| Compound | Space group | Case | Functional | Remark | Result |
|---|---|---|---|---|---|
| the gas-phase ligand exchange SiF4 + SiCl(CH3)3 → SiClF3 + SiF(CH3)3 | - | - | transition-state theory with Eckart tunneling on ωB97M-V//ωB97X-D3(BJ) | not checked against measurements | common logarithm of the high-pressure limiting rate coefficient in cm³ molecule⁻¹ s⁻¹ at 100 °C -35.5; common logarithm of the high-pressure limiting rate coefficient in cm³ molecule⁻¹ s⁻¹ at 200 °C -31.0; common logarithm of the high-pressure limiting rate coefficient in cm³ molecule⁻¹ s⁻¹ at 300 °C -28.1; common logarithm of the high-pressure limiting rate coefficient in cm³ molecule⁻¹ s⁻¹ at 400 °C -26.0 |
| CH3CH2I* dissociation to C2H5* + I* on CH2CHCHCH2/Mo(110) with 1.8 CH2CHCHCH2 species/nm² | - | A = 1.12 nm² | harmonic transition-state theory on optB88-vdW//rev-vdW-DF2 | the same calculation in rev-vdW-DF2 missed its lab check on clean surfaces' barriers; the layer has a lower arrangement that the search missed; any barrier to entering the layer is left out; the saddle is mainly another motion than the bond's breaking; further bonds break past the saddle | log₁₀ of the reaction probability per gas-surface collision at 300 °C, without blocking by the layer 0.0 |
| monoclinic HfO2 | - | sulfur on the oxygen site next to yttrium on the hafnium site, charge-state-specific ground-state geometry | r²SCAN | not checked against measurements | ε(+/−) − Ev 1.46 eV; ∂(ε(+1/-1) − E_VBM)/∂P -25 meV/GPa; linear pressure coefficient of E_CBM − ε(+1/-1) 30 meV/GPa |
| a shorted capacitor of tetragonal (P4mm) PbTiO3 (001) between Ru-ended RuAl(001) electrodes | - | 16 cation planes thick, ending in TiO2 below and PbO above, CsCl-type RuAl strained to fit the film, abrupt single-domain model | PBEsol on r²SCAN+rVV10 geometries | not checked against measurements; the electrode is strained by up to 8.0%; carriers spilled into the film in r2SCAN+rVV10, so barriers and fields reflect a pinned band edge, not the interface; such voltages were far off in lab checks, mostly with the wrong sign | built-in voltage Vbi (top minus bottom electron barrier, D = 0) 0.18 V |
| bixbyite O3Y2 | - | iron on the yttrium site, charge-state-specific ground-state geometry | r²SCAN | not checked against measurements | defect relaxation volume for q = 0 -11.9 Å^3 |
| α-quartz O2Si | P3221, No. 154 | aluminum on the silicon site next to zirconium on the silicon site, charge 0, spin 1/2, about C1 symmetry, nucleus: O with 1 Al at 1.80 Å and 1 Zr at 2.03 Å, with the most spin | HSE06 | HSE06, which gave the structure, may spread the hole too far | l = 1 component of the spin population in the atom's PAW sphere 0.571 electrons |
| amorphous gallium zinc oxide with an atomic Ga:Zn ratio of 1:1 | - | O vacancy holding one H (charge 0; as H on metal; the missing O was bonded to 2 Ga and 1 Zn; nearest metals Ga at 1.9 Å, Ga at 2.0 Å, Zn at 3.4 Å, Ga at 3.7 Å and Ga at 3.7 Å) | HSE06 | not checked against measurements; a learned potential made the glass | excess energy over the mean of the next higher and next lower charge states (positive means never the ground state) 0.49 eV |
| MgO | Fm-3m, No. 225 | rhodium on the magnesium site, charge +2, spin 1/2, about D4h symmetry, nucleus: O with 1 Rh at 1.99 Å and 5 Mg at 2.15 to 2.29 Å, 1.99 Å from the atom with the most spin, mean of 4 alike | DD-PBE0 on HSE06 geometries | - | ¹⁷O A_iso -5.95 MHz; anisotropic ¹⁷O hyperfine coupling constant b (A∥ = a + 2b) -11.8 MHz; nuclear quadrupole coupling constant of ¹⁷O -5.45 MHz; Voronoi spin population of the atom 0.060 electrons |
| one C atom on free-standing pristine monolayer h-BN | - | at the transition state for passing through | HSE06-D3(BJ) on r²SCAN+rVV10 geometries | bonds of the sheet break open | theoretical band gap at Γ for a periodic sheet of 72 atoms 2.32 eV |
| zinc-blende GeSi | - | platinum on the silicon site, ordered alloy, q = -2 | r²SCAN | such values missed their lab check; metastable, as the same atoms form a lower defect; the ground state's spin is unsure; one k-point can split like atoms by about 0.3 eV; the frozen core may make Si's shifts 10 to 20% too large | mean initial-state Si 2p binding energy shift of 2 atoms at 3.8 Å from the defect centre, relative to the pristine crystal -0.49 eV; silicon 2p initial-state chemical shift in binding energy, referenced to the perfect lattice and averaged over the 4 atoms in the lower-valued of 2 distinct sets lying 3.9 Å from the centre of the defect -0.59 eV; initial-state Si 2p core-level binding energy shift relative to the pristine crystal, averaged over 2 atoms at 3.9 Å from the defect center (higher value of 2 inequivalent site types at that distance) -0.50 eV; mean initial-state Si 2p binding energy shift of 3 atoms at 4.0 Å from the defect centre, relative to the pristine crystal -0.67 eV; initial-state Si 2p core-level binding energy shift relative to the pristine crystal for an atom 4.1 Å from the defect center -0.66 eV |
| amorphous Ga-Zn oxide (Ga:Zn = 2:1) | - | O atom (bonded to 2 Ga and 1 Zn; 2.60 Å from the defect) at interstitial H (charge -1; as H on metal; nearest metals Ga at 1.6 Å, Zn at 2.1 Å, Zn at 2.8 Å, Ga at 2.9 Å and Zn at 3.5 Å) | r²SCAN | not checked against measurements; a learned potential made the glass; usually not the lowest form at this charge; includes a lasting rearrangement of the glass; without the cell's charged background, about 0.2 eV higher per unit of positive charge; with the core hole its sign may differ | initial-state oxygen 1s core-electron binding energy minus its mean value in the film without defects -0.25 eV; initial-state ΔBE(O 1s) vs. the same atom without the defect -0.10 eV |
| amorphous indium gallium zinc oxide with an atomic ratio of In:Ga:Zn = 1:3:2 | - | O atom (bonded to 3 Ga; 2.89 Å from the defect) at interstitial H (charge +1; as a hydroxyl; nearest metals Ga at 2.4 Å, Zn at 2.6 Å, Ga at 2.7 Å, Ga at 2.9 Å and Zn at 3.0 Å) | LAK on r²SCAN geometries | such values missed their lab check; a learned potential made the glass | ¹⁷O NMR quadrupolar coupling parameter C_Q 5.60 MHz |
| thermal ALD of TiSi2 on Si-terminated C49-TiSi2(021) (axes a < c < b) from Ti(CH3CH(CH3)O)4, then Si2H6 | - | doses: 10 Pa for 2 s then 100 Pa for 10 s, with 5 s purges | a mean-field microkinetic model on RPBE//rev-vdW-DF2 (worse than guessing on published processes) | this model missed its lab check; growth from the precursor alone may be false; the model has no sink for the precursor's carbon, so any that stays limits growth; no growth of TiSi2; that may be false, as this functional puts deposition too far uphill; not yet steady | net Si gain per ALD cycle at a substrate temperature of 400 °C 0.00 atoms/nm²; net Ti gain per ALD cycle at a substrate temperature of 400 °C 0.00 atoms/nm² |
| the reaction SiH2I2* → SiH2I* + I* on Si-terminated Mo3Si(110) precovered with 17.0 O per nm² | - | 1.35 nm² cell | harmonic transition-state theory on rev-vdW-DF2 | this method missed its lab check on clean surfaces' barriers; the layer has a lower arrangement that the search missed; the surface itself rearranges; counts from the reactant's rearranged layer; the top may be too high, as its layer is in a higher form than the reactant's; the search may have missed a lower arrangement of the layer; may include a further rebuilding of the surface; any barrier to entering the layer is left out; only an estimate, as no saddle converged | log₁₀ of the reaction probability per gas-surface collision at 300 °C, without blocking by the layer -5.0 |
| hydroxylated α-Al2O3 (0001) facet with bridge-bonded OH at a surface concentration of 15.3/nm² | - | C atom (in a molecule with no bond to the surface; bonded to 3 C and Hf; one of 2 alike) of intact adsorbed Hf(MeCp)2Me(OMe), adsorbed at a surface density of 0.73 × 10¹⁴ per cm² | r²SCAN ΔSCF on r²SCAN+rVV10 geometries | its lab check passed, but had no case like this | C 1s binding energy (referenced to the vacuum level of the adsorbate-free surface, calibrated to one measured line) 289.15 eV |
| amorphous In-Ga-Zn oxide (In:Ga:Zn = 4:1:1) | - | O atom (bonded to 1 In and 3 Zn; 3.14 Å from the defect) at interstitial H (charge +1; as a hydroxyl; nearest metals Zn at 2.5 Å, In at 2.6 Å, In at 2.6 Å, In at 3.3 Å and Zn at 3.4 Å) | HSE06 on r²SCAN geometries | such values missed their lab check; a learned potential made the glass | ¹⁷O NMR quadrupolar coupling parameter C_Q 1.83 MHz |